{"compound": "Al0.75Ga0.25As/In0.125Al0.125Ga0.75As on GaAs(001)", "method": "HSE06 + spin-orbit coupling", "conduction band step from the first layer to the second layer [eV]": -0.268, "valence band step from the second layer to the first layer [eV]": -0.413, "calculated bandgap of the first layer [eV]": 1.96, "calculated bandgap of the second layer [eV]": 1.28}
{"compound": "GaAs/AlSb0.0625As0.9375 interface, pseudomorphic on AlAs0.875P0.125(001)", "method": "HSE06 + spin-orbit coupling", "conduction band step from the first layer to the second layer [eV]": 0.0254, "valence band step from the second layer to the first layer [eV]": 0.420, "calculated bandgap of the first layer [eV]": 1.31, "calculated bandgap of the second layer [eV]": 1.76}
{"compound": "Si0.96875Ge0.03125/Si0.375Ge0.625 on Si(110)", "method": "HSE06 + spin-orbit coupling", "conduction band step from the first layer to the second layer [eV]": 0.124, "valence band step from the second layer to the first layer [eV]": -0.643, "calculated bandgap of the first layer [eV]": 1.09, "calculated bandgap of the second layer [eV]": 0.575}
{"compound": "Ba0.5Sr0.5TiO3/SrTiO3 on SrTiO3(001)", "method": "a dielectric-dependent hybrid + spin-orbit coupling", "remark": "this method failed a lab check: barrier for electrons", "conduction band step from the first layer to the second layer [eV]": 0.109}
{"compound": "In0.1875Al0.125Ga0.6875As/In0.5Al0.3125Ga0.1875As0.8125P0.1875 interface, pseudomorphic on GaAs(001)", "method": "HSE06 + spin-orbit coupling", "conduction band step from the first layer to the second layer [eV]": 0.0512, "valence band step from the second layer to the first layer [eV]": 0.114, "calculated bandgap of the first layer [eV]": 1.23, "calculated bandgap of the second layer [eV]": 1.39}
{"compound": "In0.125Ga0.875As/In0.5Al0.375Ga0.125As on InP(001)", "method": "HSE06 + spin-orbit coupling", "conduction band step from the first layer to the second layer [eV]": 0.241, "valence band step from the second layer to the first layer [eV]": 0.337, "calculated bandgap of the first layer [eV]": 0.616, "calculated bandgap of the second layer [eV]": 1.19}
{"compound": "Al0.5In0.5As/In0.6875Ga0.3125As0.5625P0.4375 interface, pseudomorphic on InP(001)", "method": "HSE06 + spin-orbit coupling", "conduction band step from the first layer to the second layer [eV]": -0.420, "valence band step from the second layer to the first layer [eV]": -0.125, "calculated bandgap of the first layer [eV]": 1.43, "calculated bandgap of the second layer [eV]": 0.884}
{"compound": "GaSb/AlSb interface, pseudomorphic on GaAs0.3125Sb0.6875(001)", "method": "HSE06 + spin-orbit coupling", "conduction band step from the first layer to the second layer [eV]": 0.0596, "valence band step from the second layer to the first layer [eV]": 0.458, "calculated bandgap of the first layer [eV]": 0.701, "calculated bandgap of the second layer [eV]": 1.22, "observed": "the interface of GaSb with AlSb: conduction band offset = 0.487 eV (AlSb's edge is the higher, 300 K), valence band offset = 0.4 eV (GaSb's edge is the higher, superlattice)"}